Compound & System & Theory & Remark & Infrared intensity I$_⊥$ (per cell, field perpendicular to the surface plane) [km/mol] \\
\hline
hydroxylated α-cristobalite SiO$_2$(101) (single silanols, 4.9 OH/nm²) & band of the C-H stretch of CH bonded to two C and Ru (4 modes per cell) at the reacting site after the step O-H* + Ru(EtCp)(dmpd) → O-Ru(EtCp)* + Hdmpd (dmpd = 2,4-dimethylpentadienyl), computational cell 1.6 nm² in area & r2SCAN+rVV10 & not checked against measurements; the product may have lower forms & 2.6 \\
clean Si(001)-2×1 & band of the umbrella of SiH3 bonded to Si (one mode per cell) at the reacting site after the step Si2H6(g) → Si2H5* + H* (at neighbouring atoms of two dimers in one row (bare Si and bare Ge)), 2.4 nm² cell & GGA-PBEsol & not checked against measurements; the product may have lower forms & 12 \\